[r2SCAN] beta-O2Sb [C2/c, #15]: electronic permittivity = 4.83
[r2SCAN] monoclinic CHg2NS [Cm, #8]: electronic permittivity = 9.00
[r2SCAN] rhombohedral La2MgO6Zr [R-3, #148]: electronic permittivity = 4.44, lowest optical vibration at Γ = -41 cm⁻¹, highest vibration at Γ, with the longitudinal shift = 704 cm⁻¹
[HSE06] rhombohedral AlC2CsO6 [R-3m, #166]: electronic permittivity = 2.46, lowest optical vibration at Γ = -138 cm⁻¹, highest vibration at Γ, with the longitudinal shift = 1643 cm⁻¹